α-cristobalite SiO$_2$(101) surface with 4.9 single silanol groups per nm², O atom (in AlCl3HHfO2; bonded to H and Al; accepting an H bond from O) of the adsorbed product of the step Al-O-H* + HfCl4 → Al-O-HfCl3* + HCl (earlier: AlMe3 monomer binds at O-H and loses Me as CH4, then H2O replaces the grafted group's Me with OH, releasing CH4 (twice)), coverage 0.61 × 10¹⁴ cm⁻² by PBEsol ΔSCF on r2SCAN+rVV10 geometries (remark: its lab check passed, but had no case like this; the product may have lower forms) -> binding energy E$_b$ of the oxygen 1s level with respect to the vacuum level of the surface without adsorbates (calibrated to one measured line) 537.86 eV, binding energy offset of the oxygen 1s photoemission peak from the substrate's own peak -0.09 eV